Simulation summary

RaHfS3 in P6_3/mmc was studied in r2SCAN+rVV10, where its net spin moment equals 0.00 μB per atom.

CuZnBeAlTe4 in I-4 was studied in r2SCAN, where its net spin moment equals 0.00 μB per atom.

Within r2SCAN, Ni3Pt2Ga10 in P4/mbm is found to have a net spin moment of 0.00 μB per atom.

Within r2SCAN, RbKHf4Sb4ON in P4/mmm is found to have a net spin moment of 0.00 μB per atom.

Zn8Ge6IrSbO24 in P-1 was studied in r2SCANh, where its net spin moment equals 0.00 μB per atom.

Within r2SCAN+rVV10, Ba6Mg2Sb2Te5 in R-3m is found to have a net spin moment of 0.00 μB per atom.

Within r2SCAN+rVV10, Hf8Si7Se9 in P-4m2 is found to have a net spin moment of 0.00 μB per atom.

GaVO4 (gallium vanadate) in Cmcm was studied in HSE06, where its net spin moment equals 0.00 μB per atom.

Rb3Ba10Cu2Nb15O50 in P2/m was studied in r2SCAN, where its net spin moment equals 0.00 μB per atom.

Within r2SCAN, Rb4V2O7 in C2/m is found to have a net spin moment of 0.00 μB per atom.

Within r2SCAN, MnV2S3 in Immm is found to have a net spin moment of 0.00 μB per atom.

GaAsO3 in C2/c was studied in r2SCAN+rVV10, where its net spin moment equals 0.00 μB per atom.

rhombohedral copper scandium oxide was studied in r2SCAN, where its net spin moment equals 0.00 μB per atom.

Within HSE06, Mg3WN4 in P2/c is found to have a net spin moment of 0.00 μB per atom.

Ta3InC2 in P6_3/mmc was studied in r2SCAN, where its net spin moment equals 0.00 μB per atom.

Within r2SCAN+rVV10, Rb2NaRuBr6 in I4/m (remark: the magnetic order is undecided) is found to have a net spin moment of 0.00 μB per atom.

InSbO4 (indium antimonate) in P4/m was studied in r2SCAN, where its net spin moment equals 0.00 μB per atom.

Within r2SCAN+rVV10, YGaF6 in R-3 is found to have a net spin moment of 0.00 μB per atom.

ScAlTe3Cl in P-3m1 was studied in r2SCAN+D4, where its net spin moment equals 0.00 μB per atom.

BiZrO4 in P-1 was studied in HSE06, where its net spin moment equals 0.00 μB per atom.

Cs2Sn(IO3)6 in R-3 was studied in r2SCAN, where its net spin moment equals 0.00 μB per atom.

K13Sc24S40 in Cm was studied in r2SCAN+rVV10, where its net spin moment equals 0.00 μB per atom.

CuMg11Ni12O24 in Cm was studied in r2SCAN+U, where its net spin moment equals 0.00 μB per atom.

Within r2SCAN, Hf2CAs2 in P-3m1 is found to have a net spin moment of 0.00 μB per atom.

Within r2SCAN, Zr4MoRuC2N2 in Pmma is found to have a net spin moment of 0.00 μB per atom.

Al13AsP10Se3 in P3 was studied in r2SCAN+rVV10, where its net spin moment equals 0.00 μB per atom.

Within r2SCAN, Ti3Os2Ir2Si in Pn-3m is found to have a net spin moment of 0.13 μB per atom.

InSbTe2 in R-3m was studied in r2SCAN+rVV10, where its net spin moment equals 0.00 μB per atom.

Within r2SCAN, RhSnCl5 in P21 is found to have a net spin moment of 0.00 μB per atom.

Within r2SCAN, TlY2BiO7 in P-1 is found to have a net spin moment of 0.00 μB per atom.

Within r2SCAN+rVV10, Sr3ZrO5 in P4/mbm is found to have a net spin moment of 0.00 μB per atom.

ferroelectric LiTaO3 in R3c was studied in r2SCAN, where its net spin moment equals 0.00 μB per atom.